Computed values

With transition-state theory on ωB97M-V//r2SCAN+rVV10, we obtain for the reaction HfCl4 → HfCl3* + Cl* at a full inhibitor layer of 1,3-dimethylimidazol-2-ylidene (bound by IMe + H* → C5H9N2*; 0.8 per nm²) on amorphous HfO2 with 6.7 OH per nm² (1.19 nm² cell, gas at 10 Pa) (remark: not checked against measurements; from a constrained structure, not a true saddle; in the adsorbed product the ligand only bridges to the surface; no saddle was found; one patch of a glass that a learned potential made; the product can fall back, so it assumes a further step that takes 1 s; with estimated vibrations) a log10 of the net rate per site in s⁻¹ at 150 °C, ignoring competing reactions of -3.8, a log10 of the net rate per site in s⁻¹ at 250 °C, ignoring competing reactions of -2.9 and a log10 of the net rate per site in s⁻¹ at 350 °C, ignoring competing reactions of -2.3. Calculations on the reaction O-H* + MoCl5 → O-MoCl4* + HCl at a full inhibitor layer of (dimethylamino)dimethyl(octyl)silane (bound by SiMe2(nOct)(NMe2) + H* → SiC10H23* + C2H7N; 2.8 per nm²) on amorphous SiO2 with 4.1 OH/nm² (lateral cell area 1.45 nm², under 10 Pa of gas) with transition-state theory on optB88-vdW//r2SCAN+rVV10 (remark: not checked against measurements; a higher saddle may lie on the way; an unconfirmed saddle; one patch of a glass that a learned potential made; the separated products may be too high; the slab has a lower form; with estimated vibrations) yield a log10 of the net rate per site in s⁻¹ at 250 °C, ignoring competing reactions of -24.5, a log10 of the net rate per site in s⁻¹ at 400 °C, ignoring competing reactions of -19.2 and a log10 of the net rate per site in s⁻¹ at 550 °C, ignoring competing reactions of -15.8. Calculations on the reaction [C9H15N2]* + Ru(tmm)(CO)3 → [C9H15N2]Ru(tmm)(CO)2* + CO (Ru(tmm)(CO)3 = tricarbonyl(trimethylenemethane)ruthenium) at a full inhibitor layer of 1,3-diisopropylimidazol-2-ylidene (bound by IiPr → C9H15N2* + ½ H2; 1.7 per nm²), less one molecule per cell, on bare (100) face of TiN (lateral cell area 1.78 nm², under 10 Pa of gas) with transition-state theory on r2SCAN+rVV10 (remark: not checked against measurements; a lower path may exist; an upper limit; from a constrained structure, not a true saddle; other bonds change too; the final products' energy is unknown; the true top may be higher; with estimated vibrations) yield a log10 of the net rate per site in s⁻¹ at 150 °C, ignoring competing reactions of -22.4, a log10 of the net rate per site in s⁻¹ at 250 °C, ignoring competing reactions of -17.2 and a log10 of the net rate per site in s⁻¹ at 350 °C, ignoring competing reactions of -14.9. With transition-state theory on optB88-vdW//r2SCAN+rVV10, we obtain for the reaction [C4H10O3P]* + Ru(tmm)(CO)3 → [C4H10O3P]Ru(tmm)(CO)2* + CO (Ru(tmm)(CO)3 = tricarbonyl(trimethylenemethane)ruthenium) at a full inhibitor layer of butylphosphonic acid (bound by BuPO3H2 → PC4H10O3* + ½ H2; 5.4 per nm²) on clean Cu(111) (lateral cell area 1.48 nm², under 10 Pa of gas) (remark: not checked against measurements; from a constrained structure, not a true saddle; the final products' energy is unknown; with estimated vibrations) a log10 of the net rate per site in s⁻¹ at 150 °C, ignoring competing reactions of -61.1, a log10 of the net rate per site in s⁻¹ at 250 °C, ignoring competing reactions of -49.7 and a log10 of the net rate per site in s⁻¹ at 350 °C, ignoring competing reactions of -41.8. Calculations on the reaction [C4H9S]* + MoO2Cl2 → Cl* + [C4H9S]MoO2Cl at a full inhibitor layer of butanethiol (bound by BuSH → C4H9S* + ½ H2; 5.7 per nm²) on (0001) face of ruthenium with atomic oxygen adsorbed in one of every four hcp hollows (2×2 periodicity) (lateral cell area 1.76 nm², under 10 Pa of gas) with transition-state theory on r2SCAN+rVV10 (remark: not checked against measurements; from a constrained structure, not a true saddle; the top may be a constrained point on the way into the layer; with estimated vibrations) yield a log10 of the net rate per site in s⁻¹ at 250 °C, ignoring competing reactions of -15.2, a log10 of the net rate per site in s⁻¹ at 400 °C, ignoring competing reactions of -11.7 and a log10 of the net rate per site in s⁻¹ at 550 °C, ignoring competing reactions of -9.5.